bare (110)-oriented molybdenum surface, Si atom (bonded to N and 3 C) of intact adsorbed SiMe3(NMe2), 0.89 nm⁻² coverage by PBEsol ΔSCF on r2SCAN+rVV10 geometries (remark: not checked against measurements; at best metastable, as a reacted form is lower; the hole is probably overscreened in this small cell) -> core-level Si 2p3/2 binding-energy shift (relative to Si bonded to N and 3 C in gaseous SiMe3(NMe2), after adding the adsorbate-free surface's work function) 0.19 eV
gas-phase reaction TiCp(OMe)3 → Ti(OMe)3 + Cp by a collision-limit estimate on ωB97M-V//PBE0-D3(BJ) (remark: not checked against measurements; unsure, as CCSD(T) disagrees) -> log10 of the upper limit to the high-pressure-limit rate constant (s⁻¹) at 200 °C -8.6, log10 of the upper limit to the high-pressure-limit rate constant (s⁻¹) at 300 °C -3.2, log10 of the upper limit to the high-pressure-limit rate constant (s⁻¹) at 400 °C 0.5
monoclinic HfO2 (P21/c), C on O's site next to interstitial H, charge +1, at a 3-fold site of O, C1 symmetry, local vibrational mode: the highest of 3, mainly a stretch of C-H by r²SCAN -> change in harmonic wavenumber upon deuteration at the defect's H site -841.5 cm⁻¹, ν(H)/ν(D) (harmonic, H → D at the defect) 1.366, harmonic isotope shift ν(¹³C) − ν(¹²C) for substitution of the defect C atom -8.4 cm⁻¹
GaN(0001) surface with hydrogen adatoms, reaction Al(CH3)3(g) + H* → Al(CH3)2* + CH4(g) (exchange with a surface group; the molecule's C atom bonds to the surface group's H atom, and the rest of the molecule stays on the surface) at a surface Ga atom, three out of four top-layer atoms carry H, 1.05 nm² simulation cell by RPBE//r2SCAN+rVV10 (remark: not checked against measurements; other bonds change too) -> E(separated products) − E(separated reactants) -0.92 eV, pre-desorption reaction energy, from separated reactants to adsorbed products -0.85 eV, energy of desorption of the gaseous product -0.08 eV
BuOH adsorbed on bare monoclinic WO3(001), non-dissociative adsorption, θ = 0.92 nm⁻² by HSE06-D3//r2SCAN+rVV10 -> energy of adsorption, negative when adsorption is favorable -1.34 eV
gaseous iPr-amd⁺, singlet, rearranged, cation of: the neutral radical of the N,N'-diisopropylacetamidinato ligand by ωB97X-D3(BJ) -> C-H distance (min.) 1.093 Å, shortest C-C distance 1.479 Å, C-N distance (min.) 1.246 Å
cubic TiN (Fm-3m, cubic), free-standing 0.85 nm thick (100) film, 4 ML thick by RPBE on rescaled r2SCAN geometries (remark: this method missed its lab check on elements' work functions) -> work function Φ 2.63 eV
WTe2 (Pmn21), r2SCAN structure, axes a < b < c by r2SCAN + SOC + Boltzmann transport with a constant mean free path (remark: the same calculation in r2SCAN missed its lab check; without dispersion, so weakly bound layers or chains may lie too far apart; its Fermi surface is small, so slight doping could change this greatly; so anisotropic that a polycrystal's value can lie far from the mean) -> weak-field ordinary Hall coefficient at 295 K with the magnetic field along the a axis -5.44 ×10⁻¹⁰ m³/C, weak-field ordinary Hall coefficient at 295 K with the magnetic field along the b axis -122 ×10⁻¹⁰ m³/C, ordinary part of the weak-field Hall coefficient at 295 K for H//c (R_H < 0 if electron-like) -146 ×10⁻¹⁰ m³/C, directionally averaged low-field Hall coefficient R_0 at T = 295 K -91.3 ×10⁻¹⁰ m³/C